dehydrated surface of amorphous SiO₂ bearing strained, exposed Si centers and 1.4 free OH groups per square nanometer, reaction SnCl4 → SnCl3* + Cl*, supercell area 1.45 nm², p_gas = 10 Pa
functional: transition-state theory on HSE06-D3(BJ)//r²SCAN+rVV10
remark: r2SCAN+rVV10 missed its lab check on sticking probabilities; an unconfirmed saddle; one patch of a glass that a learned potential made; the product can fall back, so it assumes a further step that takes 1 s; the slab has a lower form; with estimated vibrations
log10 of the net rate per site in s⁻¹, ignoring competing reactions (150 °C): 2.5
log10 of the net rate per site in s⁻¹, ignoring competing reactions (250 °C): -0.3
log10 of the net rate per site in s⁻¹, ignoring competing reactions (350 °C): -2.3
log10 of the net rate per site in s⁻¹, ignoring competing reactions (450 °C): -3.8

clean W(110), reaction MoO2Cl2 → MoO2Cl* + Cl* at a full inhibitor layer of (dimethylamino)trimethylsilane (bound by SiMe3(NMe2) → SiC5H14N* + ½ H2; 2.0 per nm²), supercell area 1.48 nm², p_gas = 10 Pa
functional: transition-state theory on optB88-vdW//r²SCAN+rVV10
remark: not checked against measurements; with estimated vibrations
log10 of the net rate per site in s⁻¹, ignoring competing reactions (250 °C): 4.2
log10 of the net rate per site in s⁻¹, ignoring competing reactions (400 °C): 4.2
log10 of the net rate per site in s⁻¹, ignoring competing reactions (550 °C): 4.1

amorphous Si₃N₄ surface with 4.3 NH₂ nm⁻² and 4.3 NH nm⁻², reaction C3H7Cl2Si* + H* → C3H8 + Cl2Si* at a full inhibitor layer of trichloro(propyl)silane (bound by Si(nPr)Cl3 + H* → SiC3H7Cl2* + HCl; 2.6 per nm²), 1.16 nm² supercell
functional: transition-state theory on ωB97M-V//r²SCAN+rVV10
remark: r2SCAN+rVV10 missed its lab check on layers' densities and losses; its edge-sharing tetrahedra may be unusually reactive; one patch of a glass that a learned potential made; the loss may only thin the layer; the slab has a lower form; with estimated vibrations
log10 of the net rate per site in s⁻¹, ignoring competing reactions (150 °C): -27.9
log10 of the net rate per site in s⁻¹, ignoring competing reactions (250 °C): -20.0
log10 of the net rate per site in s⁻¹, ignoring competing reactions (350 °C): -14.6
log10 of the net rate per site in s⁻¹, ignoring competing reactions (450 °C): -10.7

amorphous Al₂O₃ with 7.2 OH/nm², reaction O-H* + Ru(EtCp)2 → O-Ru(EtCp)* + EtCpH (Ru(EtCp)2 = bis(ethylcyclopentadienyl)ruthenium) at a full inhibitor layer of bis(dimethylamino)dimethylsilane (bound by SiMe2(NMe2)2 + H* → SiC4H12N* + C2H7N; 1.8 per nm²), less one molecule per cell,, supercell area 1.11 nm², p_gas = 10 Pa
functional: transition-state theory on ωB97M-V//r²SCAN+rVV10
remark: not checked against measurements; an unconfirmed saddle; one patch of a glass that a learned potential made; the slab has a lower form; with estimated vibrations
log10 of the net rate per site in s⁻¹, ignoring competing reactions (150 °C): -13.5
log10 of the net rate per site in s⁻¹, ignoring competing reactions (250 °C): -11.0
log10 of the net rate per site in s⁻¹, ignoring competing reactions (350 °C): -9.6

bare Cu(111), reaction Ru(EtCp)2 → Ru(EtCp)* + EtCp* (Ru(EtCp)2 = bis(ethylcyclopentadienyl)ruthenium) at a full inhibitor layer of butylamine (bound by BuNH2 → C4H10N* + ½ H2; 6.1 per nm²), 1.48 nm² cell, gas at 10 Pa
functional: transition-state theory on optB88-vdW//r²SCAN+rVV10
remark: not checked against measurements; a surface atom is drawn up, over an unknown barrier; from a constrained structure, not a true saddle; its electronic state is in doubt; the final products' energy is unknown; with estimated vibrations
log10 of the net rate per site in s⁻¹, ignoring competing reactions (150 °C): -42.0
log10 of the net rate per site in s⁻¹, ignoring competing reactions (250 °C): -34.1
log10 of the net rate per site in s⁻¹, ignoring competing reactions (350 °C): -28.7

NH₂/OH/NH-terminated amorphous Si₂N₂O (1.7, 3.4 and 3.4 groups/nm², respectively), reaction O-[C3H9Si]* + MoCl5 → O-MoCl4* + [C3H9Si]Cl at a full inhibitor layer of (dimethylamino)trimethylsilane (bound by SiMe3(NMe2) + H* → SiC3H9* + C2H7N; 2.5 per nm²), less one molecule per cell,, supercell area 1.18 nm², p_gas = 10 Pa
functional: transition-state theory on HSE06-D3(BJ)//r²SCAN+rVV10
remark: not checked against measurements; its edge-sharing tetrahedra may be unusually reactive; its electronic state is in doubt; one patch of a glass that a learned potential made; the slab has a lower form; with estimated vibrations
log10 of the net rate per site in s⁻¹, ignoring competing reactions (250 °C): -17.6
log10 of the net rate per site in s⁻¹, ignoring competing reactions (400 °C): -14.4
log10 of the net rate per site in s⁻¹, ignoring competing reactions (550 °C): -12.4

clean Mo(110), reaction [C4H9S]* + Ru(tmm)(CO)3 → [C4H9S]Ru(tmm)(CO)2* + CO (Ru(tmm)(CO)3 = tricarbonyl(trimethylenemethane)ruthenium) at a full inhibitor layer of butanethiol (bound by BuSH → C4H9S* + ½ H2; 5.9 per nm²), supercell area 1.54 nm², p_gas = 10 Pa
functional: transition-state theory on rev-vdW-DF2//r²SCAN+rVV10
remark: not checked against measurements; from a constrained structure, not a true saddle; other bonds change too; the final products' energy is unknown; with estimated vibrations
log10 of the net rate per site in s⁻¹, ignoring competing reactions (150 °C): -42.3
log10 of the net rate per site in s⁻¹, ignoring competing reactions (250 °C): -34.8
log10 of the net rate per site in s⁻¹, ignoring competing reactions (350 °C): -29.6

hydroxylated monoclinic ZrO₂(1̄11) facet bearing 4.5 bridging OH groups per square nanometer, reaction O-H* + MoO2Cl2 → O-MoO2Cl* + HCl at a full inhibitor layer of ethanol (bound by EtOH + OH* → C2H5O* + H2O; 4.5 per nm²), less one molecule per cell,, supercell area 1.33 nm², p_gas = 10 Pa
functional: transition-state theory on rev-vdW-DF2//r²SCAN+rVV10
remark: not checked against measurements; a higher saddle may lie on the way; an unconfirmed saddle; the separated products may be too high; with estimated vibrations
log10 of the net rate per site in s⁻¹, ignoring competing reactions (250 °C): 4.2
log10 of the net rate per site in s⁻¹, ignoring competing reactions (400 °C): 4.2
log10 of the net rate per site in s⁻¹, ignoring competing reactions (550 °C): 4.1

amorphous TiO₂ with 4.1 OH/nm², reaction C2H3O2* + H2 → AcOH + H* at a full inhibitor layer of acetic acid (bound by AcOH + OH* → C2H3O2* + H2O; 4.1 per nm²), supercell area 1.46 nm², p_gas = 10 Pa
functional: transition-state theory on r²SCAN+rVV10
remark: this method missed its lab check on layers' densities and losses; a higher saddle may lie on the way; one patch of a glass that a learned potential made; the loss may only thin the layer
log10 of the net rate per site in s⁻¹, ignoring competing reactions (150 °C): -20.2
log10 of the net rate per site in s⁻¹, ignoring competing reactions (250 °C): -14.8
log10 of the net rate per site in s⁻¹, ignoring competing reactions (350 °C): -11.2
log10 of the net rate per site in s⁻¹, ignoring competing reactions (450 °C): -8.8

amorphous Ta2O5 with 4.7 OH per nm², reaction O-H* + Hf(NMe2)4 → O-Hf(NMe2)3* + HNMe2 (Hf(NMe2)4 = tetrakis(dimethylamido)hafnium) at a full inhibitor layer of butanethiol (bound by BuSH + OH* → C4H9S* + H2O; 3.1 per nm²), 1.27 nm² cell, gas at 10 Pa
functional: transition-state theory on r²SCAN+rVV10
remark: not checked against measurements; from a constrained structure, not a true saddle; one patch of a glass that a learned potential made; the slab has a lower form; with estimated vibrations
log10 of the net rate per site in s⁻¹, ignoring competing reactions (150 °C): -1.4
log10 of the net rate per site in s⁻¹, ignoring competing reactions (250 °C): -2.4
log10 of the net rate per site in s⁻¹, ignoring competing reactions (350 °C): -3.1

Cu2O(100) with 5.6 bridging OH per nm² (a model of copper's native oxide), reaction Ru(PhEt)(Et-chd) → Ru(PhEt)* + Et-chd (Ru(PhEt)(Et-chd) = (1-ethyl-1,4-cyclohexadiene)(ethylbenzene)ruthenium), 1.43 nm² cell, gas at 10 Pa
functional: transition-state theory on r²SCAN+rVV10
remark: this method missed its lab check on sticking probabilities; a higher saddle may lie on the way; a lower path may exist; crowded by its periodic images; with estimated vibrations
log10 of the net rate per site in s⁻¹, ignoring competing reactions (150 °C): -18.0
log10 of the net rate per site in s⁻¹, ignoring competing reactions (250 °C): -15.1
log10 of the net rate per site in s⁻¹, ignoring competing reactions (350 °C): -13.1
log10 of the net rate per site in s⁻¹, ignoring competing reactions (450 °C): -11.6

clean (001) surface of C54-TiSi₂, reaction HfCp(NMe2)3 → Hf(C5H5)(NMe2)2* + NMe2* (HfCp(NMe2)3 = (cyclopentadienyl)tris(dimethylamido)hafnium), supercell area 1.57 nm², p_gas = 10 Pa
functional: transition-state theory on r²SCAN+rVV10
remark: this method missed its lab check on sticking probabilities; a higher saddle may lie on the way; other bonds change too; the adsorbed molecule has a nearly broken bond; the product can fall back, so it assumes a further step that takes 1 s; the slab has a lower form
log10 of the net rate per site in s⁻¹, ignoring competing reactions (150 °C): 3.2
log10 of the net rate per site in s⁻¹, ignoring competing reactions (250 °C): 2.4
log10 of the net rate per site in s⁻¹, ignoring competing reactions (350 °C): 1.7
log10 of the net rate per site in s⁻¹, ignoring competing reactions (450 °C): -0.7